First-principles data

Si2CN4 (Aea2), Ca on Si's site by DD-RSH-CAM → shortest Ca–N separation, defect charge +4 2.43 Å, off-centre displacement of the Ca atom at charge +4 3.56 Å, shortest Ca–N separation, defect charge +1 2.31 Å, off-centre displacement of the Ca atom at charge +1 1.13 Å, shortest Ca–N separation, defect charge 0 2.24 Å, off-centre displacement of the Ca atom at charge 0 1.11 Å